We ran HSE06 (relaxed in HSE06) + transition-state theory with r2SCAN prefactors on interstitial H in amorphous In-Ti-O with an In/Ti atomic ratio of 5/1 (realization no. 4 of the 155-atom cell) (remark: a learned potential made the glass; the activation energy is too high, to judge by measurements on In-Ga-Zn oxides) and found that its log10 of the defect's diffusivity in cm²/s (charge +1, at 100 °C) is -14.8, its log10 of the defect's diffusivity in cm²/s (charge +1, at 200 °C) is -12.0, its log10 of the defect's diffusivity in cm²/s (charge +1, at 300 °C) is -10.2 and its log10 of the defect's diffusivity in cm²/s (charge +1, at 400 °C) is -9.0.
When O-site vacancy in an amorphous InGaZnO$_4$ model cooled at 3 K/ps (realization no. 1 of the 168-atom cell) is calculated with HISS + transition-state theory with r2SCAN prefactors (remark: a learned potential made the glass; not checked against measurements), the log10 of the defect's diffusivity in cm²/s (charge +2, at 100 °C) is -21.8, the log10 of the defect's diffusivity in cm²/s (charge +2, at 200 °C) is -17.4, the log10 of the defect's diffusivity in cm²/s (charge +2, at 300 °C) is -14.6 and the log10 of the defect's diffusivity in cm²/s (charge +2, at 400 °C) is -12.6.
When interstitial H in amorphous In-Ga-O with an In/Ga atomic ratio of 1/1 (realization no. 7 of the 180-atom cell) is calculated with HSE06 (relaxed in HSE06) + transition-state theory with r2SCAN prefactors (remark: a learned potential made the glass; the activation energy is too high, to judge by measurements), the log10 of the defect's diffusivity in cm²/s (charge +1, at 100 °C) is -22.5 and the log10 of the defect's diffusivity in cm²/s (charge +1, at 200 °C) is -17.9.
When missing oxygen atom in amorphous In-Ga-Zn oxide with In, Ga and Zn in the atomic ratio 3:1:1 (realization no. 7 of the 168-atom cell) is calculated with HISS + transition-state theory with r2SCAN prefactors (remark: a learned potential made the glass; not checked against measurements; corrected for the glass's own relaxation), the log10 of the defect's diffusivity in cm²/s (charge +2, at 100 °C) is -18.2, the log10 of the defect's diffusivity in cm²/s (charge +2, at 200 °C) is -14.4, the log10 of the defect's diffusivity in cm²/s (charge +2, at 300 °C) is -11.9 and the log10 of the defect's diffusivity in cm²/s (charge +2, at 400 °C) is -10.2.
We ran HSE06 + transition-state theory with r2SCAN prefactors on interstitial H in amorphous In2O3 (in cells of 150 atoms) (150-atom sample no. 5) (remark: a learned potential made the glass; the activation energy is too high, to judge by measurements on In-Ga-Zn oxides) and found that its log10 of the defect's diffusivity in cm²/s (charge +1, at 100 °C) is -16.7, its log10 of the defect's diffusivity in cm²/s (charge +1, at 200 °C) is -13.2, its log10 of the defect's diffusivity in cm²/s (charge +1, at 300 °C) is -11.0 and its log10 of the defect's diffusivity in cm²/s (charge +1, at 400 °C) is -9.5.